Computed values

| Compound | Space group | Functional | Remark | Formation enthalpy [eV per atom] | lab value |
|---|---|---|---|---|---|
| trigonal H2AsPZrO6 | P3m1, No. 156 | MACE-MPA-0+D3(BJ) (machine-learned potential) | - | -1.96 | - |
| rhombohedral MgBr2 | R-3m, No. 166 | rVV10 | - | -1.78 | MgBr2 (hexagonal, P-3m1): formation enthalpy -524.3 kJ/mol (298 K) |
| Sn4SSeTe2 | R-3m | r2SCAN+rVV10 | - | -0.36 | - |
| cubic NiAu7 | Fm-3m, No. 225 | LAK | - | 0.09 | - |
| orthorhombic SrMgZn2 | Amm2, No. 38 | WC | - | -0.09 | - |
| orthorhombic Ga3BP4 | Amm2, No. 38 | SCAN | doubtful: it includes the strain energy of another functional's geometry | -0.28 | - |
| rhombohedral Pb3Hg2S3Te2 | R3m, No. 160 | HSE06 hybrid DFT | - | -0.29 | - |
| rhombohedral CaRhZn2 | R3m, No. 160 | HSE06 hybrid DFT | - | -0.42 | - |